First-principles data

PtNi2Ag3O6 (space group C2/m) by PET-OMat-S (machine-learned potential) -> lowest zone-center optical phonon frequency (negative if imaginary) 88.80 1/cm
Au2Sb (gold antimonide) (space group P6_3/mmc), (11-20) surface plane, 4.2-Å-thick slab by r²SCAN -> surface energy σ 0.46 J/m2
Zr2S (zirconium sulfide) (space group P-3m1), chlorine substituting for sulfur, 1/9 substitution by r²SCAN -> DOS within ~0.4 eV of EF 0.447 states/eV per atom
ZrSn2S6 (zirconium tin sulfide) (space group P-31m) by HSE06+D3 -> V/N 23.7 Å³/atom
cuprous nitride (Cu3N) (space group Pm-3m), iridium substituting for copper, 1/24 substitution by r²SCAN -> lattice parameter a 3.799 Å, average bond length at the dopant site (2 nearest neighbors) 1.978 Å, ΔV/V (per-atom volumes) 0.792 %
HfRuPtSi2 (space group I-4m2) by GGA-PBEsol -> elastic stiffness constant C33 381.2 GPa, elastic stiffness constant C44 73.91 GPa, polycrystalline Poisson's ratio ν (Hill average) 0.307, longitudinal acoustic velocity (polycrystalline average) 5.425 km/s, isotropic aggregate VS 2.865 km/s, Debye temperature from elastic constants 384.8 K
ZnCd3S3Te (space group P3m1), (11-20) surface plane, 4.1-Å-thick slab by r²SCAN -> electron affinity χ 3.35 eV
Rb2NbCl6 (rubidium niobium chloride) (space group Fm-3m), (111) surface plane, 23.0-Å-thick slab by GGA-PBEsol -> workfunction 3.95 eV